{"formula": "amorphous SiO2 with 4.1 OH/nm²", "case": "Mo(C6H6)2 adsorbed on a full inhibitor layer of acetic acid (bound by AcOH + OH* → C2H3O2* + H2O; 3.4 per nm²), less one molecule per cell,, supercell area of 1.45 nm²", "xc": "transition-state theory on r2SCAN+rVV10", "remark": "not checked against measurements; a structure isn't fully relaxed; one patch of a glass that a learned potential made; the slab has a lower form; with estimated vibrations", "Arrhenius activation energy E_a,des for desorption of the intact molecule, T = 250 °C [eV]": 0.46, "log₁₀ of the Arrhenius prefactor for desorption of the intact molecule, in s⁻¹, at 250 °C": 16.4, "lg(k_des/s⁻¹), molecular desorption, T = 150 °C": 10.9, "lg(k_des/s⁻¹), molecular desorption, T = 250 °C": 12.0, "lg(k_des/s⁻¹), molecular desorption, T = 350 °C": 12.7}